Simulation summary

Task: estimate the r2SCAN result for LaY5Ag4 (P4/mmm).
Answer: minimum yttrium–silver bond distance d_min 3.12 angstrom and minimum La–La interatomic distance 3.62 angstrom

Task: estimate the r2SCAN result for Ag₂PdCl₄ (silver palladium chloride) (Cmce, No. 64).
Answer: mean Bader charge on silver atoms 0.63 e, mean Bader charge on palladium atoms 0.69 e and mean Bader charge on chlorine atoms -0.49 e

Task: estimate the r2SCAN result for La₃ZnGa₃Ge₂ (lanthanum zinc gallium germanide) (P-62m, No. 189).
Answer: DOS at EF 0.27 per eV per atom

Q: What does r2SCAN+rVV10 give for Cs₂PtO₂ (cesium platinum oxide) (I4/mmm, No. 139)?
A: The DOS effective mass md* of the conduction band is 27 m₀, the effective density of states at the conduction band edge at 300 K is 3.5e+21 per cm³, the energy separation to the next conduction band of the same spin is 0.00 eV, the density of states effective mass of holes is 48 m₀, the effective density of states in the valence band at 300 K is 8.3e+21 per cm³ and the splitting between the top valence band and the next same-spin band is 0.00 eV.

Task: estimate the r2SCAN result for the Pd-Pt-Au compound Pd₉PtAu₂ (P4/mmm, No. 123).
Answer: logarithmic volume derivative of the magnetic moment 2.52 and bulk modulus B 183 GPa

Q: What does r2SCAN give for the U-Au-Sn compound U₃Au₃Sn₄ (I-43d, No. 220)?
A: The magnetic moment per atom is 0.0 μB/atom.

Q: What does r2SCAN give for the Zr-Ni-Pb compound Zr₅NiPb₃ (P6₃/mcm, No. 193)?
A: The Zr 4d PDOS per atom integrated over occupied states is 3.1, the Zr 4d-band center vs. EF (occupied states) is -1.65 eV, the Ni 3d PDOS per atom integrated over occupied states is 8.8, the Ni 3d-band center vs. EF (occupied states) is -2.27 eV, the Pb 6s PDOS per atom integrated over occupied states is 1.5 and the Pb 6s-band center vs. EF (occupied states) is -9.13 eV.

Task: estimate the r2SCAN result for Pd9AgZn2 (P4/mmm).
Answer: bulk modulus B 166 GPa

Q: What does r2SCAN give for FeRuP4 (P2/m)?
A: The mean atomic volume is 14 Å^3/atom.

Q: What does r2SCAN shifted to the HSE06 gap+SOC give for Sr₅Bi₂Te₂S₆ (P-3m1, No. 164)?
A: The zero-frequency electronic refractive index is 3.01, the ion-clamped dielectric constant is 9.08, the index of refraction n for 589 nm light is 3.25, the long-wavelength birefringence is 0.335, the birefringence at a wavelength of 589 nm is 0.020 and the optical absorption edge at 1 μm⁻¹ (direct transitions only) is 0.72 eV.

Q: What does r2SCAN+rVV10 give for Li₂BeBr₄ (lithium beryllium bromide) (I-42m, No. 121)?
A: The average atomic basin volume of lithium from Bader analysis is 3.8 Å3, the average atomic basin volume of beryllium from Bader analysis is 2.1 Å3 and the average atomic basin volume of bromine from Bader analysis is 41.9 Å3.

Task: estimate the r2SCAN result for Sr₂CdReO₆ (strontium cadmium rhenium oxide) (C2/m, No. 12).
Answer: magnetic moment per atom 0.0 μB/atom

Task: estimate the r2SCAN result for ordered Ga₀.₃Al₀.₇ (C2/m, No. 12).
Answer: bare conduction-electron plasma energy Ep 11.44 eV, lowest principal unscreened plasma frequency 11.21 eV, lowest plasmon excitation energy 15.11 eV, −Re(ε)/Im(ε) at a wavelength of 633 nm 2.2, αs (opaque sample) 8 % and luminous transmittance T_lum for a 10 nm thin film 7 %

Q: What does r2SCAN+rVV10 give for LiICl₆ (C2/m, No. 12)?
A: The mean Bader charge on lithium atoms is 0.91 e, the mean Bader charge on iodine atoms is 1.81 e and the mean Bader charge on chlorine atoms is -0.45 e.

Q: What does r2SCAN+rVV10 give for Pb15TiO17 (Pmm2)?
A: The Pb 6s PDOS per atom integrated over occupied states is 1.7, the Pb 6s-band center vs. VBM (occupied states) is -6.42 eV, the Pb 6p PDOS per atom integrated over occupied states is 1.2, the Pb 6p-band center vs. VBM (occupied states) is -3.07 eV, the Ti 3d PDOS per atom integrated over occupied states is 2.0 and the Ti 3d-band center vs. VBM (occupied states) is -3.60 eV.

Q: What does r2SCAN give for Hf3IrPd2Al3 (P-62m)?
A: The real part ε1 of the complex permittivity for 633 nm light is 1.5 and the ε2 at 633 nm is 27.